Computed values

1. Au(C2HO4)(H2O)3²⁺ (aq), square planar, singlet, ligand bound by 1 carboxyl O, protonated at carboxyl O; ligand, in any protonation state: oxalate: ωB97M-V/SMD//B3LYP-D4 with no outer waters net atomic charge of gold from intrinsic atomic orbitals 1.59 e, q_IAO(oxalate) -0.44 e, mean IAO charge of the aqua ligands 0.28 e, most positive IAO partial charge among the hydrogen atoms 0.478 e